Calculated properties

Ba$_3$SnBr$_2$ in Immm, No. 71 by r2SCAN+rVV10 => CIELAB lightness L* 59, CIELAB red-green coordinate a* -5, yellowness (b*) 0.00, CIE 1976 a,b chroma 5
ternary skutterudite Rh2Ge3S3 in R-3 by r²SCAN => formation energy per atom -0.6 eV/atom
Rb2TaCl6 in I4/mmm by r2SCAN+rVV10 => Neel temperature 11 K, T$_{MF}$ 26 K, Curie–Weiss temperature -24 K, magnon band width 14 meV, speed of the fastest magnons 10 km/s
Cs$_3$BaPb$_2$F$_9$ in P$\bar{3}$m1, No. 164 by r²SCAN => electron effective mass in the ab plane 1.3 m_e, electron mass parallel to the c-axis 2.2 m_e
inverse spinel nickel ferrite in Imma, No. 74 by r2SCAN+U => effective mass of electrons 2.60 m_e
RhIr$_2$Pt$_2$ in C2/m, No. 12 by r²SCAN => rhodium 4d occupation number per atom 8.2, Rh 4d-band center vs. E$_F$ (occupied states) -3.08 eV, iridium 5d occupation number per atom 7.8, Ir 5d-band center vs. E$_F$ (occupied states) -3.61 eV, platinum 5d occupation number per atom 8.8, Pt 5d-band center vs. E$_F$ (occupied states) -4.09 eV
La2RhPt7P in Amm2 by r²SCAN => interband ε$_2$ at 3 eV 14, interband ε$_2$ at 5 eV 7.1
NiZrSnSe$_3$ in Cmcm, No. 63 by r2SCAN+rVV10 => formation energy per atom -0.9 eV/atom
Sc$_2$As in P$\bar{6}$2m, No. 189 by r²SCAN => mean atomic volume 20 A^3/atom
Sr3Sb2Te2S4 in R-3m by r2SCAN+rVV10 => convex hull distance ΔE$_{hull}$ 35 meV per atom, cohesive energy 4.03 eV/atom, mass per unit volume 4.69 g/cm^3, formation energy E$_f$ calculated with spin–orbit coupling (SOC) -1.413 eV/atom
Ba$_4$Ag$_4$Si$_2$Te$_9$ in Pbam, No. 55 by r2SCAN+rVV10 => stiffness matrix element C$_{11}$ 61.2 GPa, stiffness matrix element C$_{12}$ 26.4 GPa, stiffness matrix element C$_{13}$ 30.9 GPa, stiffness matrix element C$_{22}$ 62.3 GPa, stiffness matrix element C$_{23}$ 24.3 GPa, stiffness matrix element C$_{33}$ 64.5 GPa
TaNb$_2$Ru$_5$ in Pbam, No. 55 by r²SCAN => bare Drude plasma energy 3.34 eV, lowest unscreened intraband plasma energy over electric-field directions 2.67 eV, lowest plasmon energy 10.93 eV, absorptance averaged over the solar spectrum in the opaque limit 41 %, visible transmittance T$_{vis}$ at a film thickness of 10 nm 10 %, width of the hyperbolic region 0.00 eV
YGa$_2$ in Imma, No. 74 by r²SCAN => interband ε$_2$ at 0.5 eV 55, interband ε$_2$ at 0.75 eV 37, interband ε$_2$ at 1 eV 29, interband ε$_2$ at 1.25 eV 23, interband ε$_2$ at 1.5 eV 21, interband ε$_2$ at 2 eV 21
YTi$_2$Si$_4$ in Immm, No. 71 by r²SCAN => ρλ product along the least favorable axis 27.2 ×10⁻¹⁶ Ω m²
AgPdSe3 in C2/m by r²SCAN => mean atomic volume 22 A^3/atom
Sr2MgAg16 in R3m by r²SCAN => density of electronic states at ε$_F$ 0.33 per eV per atom